Calculations on Ca3STe2 (I4/mmm) with DFT-HSE06 yield a calculated E_g of 2.30 eV.
Calculations on InAl₅As₃Bi₃ (P3m1) with DFT-HSE06 yield a calculated E_g of 0.20 eV.
With DFT-HSE06, we obtain for Hf₂NaN₃ (P3̄m1) (biaxial ε_∥ = +1%, (0001) plane) a calculated E_g of 3.02 eV.
Calculations on ZnMnIn₂F₆ (Fm3̄m) with DFT-PBEsol yield a calculated E_g of 1.49 eV.
Calculations on Ruddlesden-Popper dibarium stannate (I4/mmm) with sX-LDA yield a calculated E_g of 4.14 eV.
With DFT-HSE06, we obtain for SnGe₄ (R3m) (under an applied pressure of 1.5 GPa) a calculated E_g of 0.00 eV.
With DFT-HSE06, we obtain for Sc₄AsSb₂Bi (P2/m) (-3.6% (001) biaxial strain, out-of-plane dimension fixed) a calculated E_g of 0.00 eV.
Calculations on Ga₂MnBaGe (P4/mmm) (+2.4% (100) biaxial strain, out-of-plane dimension fixed) with WC yield a calculated E_g of 0.00 eV.
With DFT-HSE06, we obtain for TiLuNO₂ (I2₁2₁2₁) a calculated E_g of 2.48 eV.
With v2-sregTM, we obtain for SrCaAuAl (Amm2) a calculated E_g of 0.00 eV.
With DFT-HSE06, we obtain for scheelite-type lead molybdenum oxide a calculated E_g of 3.74 eV.
With DFT-HSE06, we obtain for lutetium sesquiselenide (C2/c) a calculated E_g of 2.09 eV.